- nickel platinum selenide Ni₂PtSe₆ (space group R-3): DFT (LDA) (remark: doubtful: it includes the strain energy of another functional's geometry) formation energy -0.3 eV atom⁻¹
- intermetallic HfTi₂Zn (space group P4/mmm): DFT-PBEsol formation energy -0.1 eV atom⁻¹
- PdAl2 (space group P-62m): rSCAN (remark: doubtful: it includes the strain energy of another functional's geometry) formation energy -0.6 eV atom⁻¹
- scandium hafnium zirconium phosphide Sc₃HfZr₂P₆ (space group C2/m): DFT-PBEsol formation energy -1.5 eV atom⁻¹
- MoSTe (space group P-6m2): vdW-DF3-opt2 formation energy -0.6 eV atom⁻¹
- La₂Al₂O₂Se₃S (space group Pmc2₁): DFT (LDA) (remark: doubtful: it includes the strain energy of another functional's geometry) formation energy -2.3 eV atom⁻¹
- hafnium titanium carbide HfTi₃C₂ (space group Pm): DFT-HSE06 formation energy -0.7 eV atom⁻¹
- barium cobalt nickel germanide Ba₆CoNi₂Ge₃ (space group Cm): DFT-HSE06 (remark: doubtful) formation energy -0.4 eV atom⁻¹